[BEEF-vdW on rev-vdW-DF2 geometries] bare Co(0001) surface, ordered monolayer of the carboxylic acid C12H25NO2 (R-COOH → RCOO* + ½ H2, R = 11-aminoundecyl), surface density 3.81 molecules per nm², 1 in each cell (remark: not checked against measurements; uncertain by about 0.2 μB): adsorbate-induced shift in the spin moment of the FM slab = 0.0 μB per molecule
[optB88-vdW on rev-vdW-DF2 geometries] bare Ni(111) surface, ordered monolayer of the carboxylic acid C7H5F9O2 (R-COOH → RCOO* + ½ H2, R = 1H,1H,2H,2H-perfluorohexyl), surface density 2.75 molecules per nm², 1 in each cell (remark: not checked against measurements; uncertain by about 0.2 μB): adsorbate-induced shift in the spin moment of the FM slab = 0.0 μB per molecule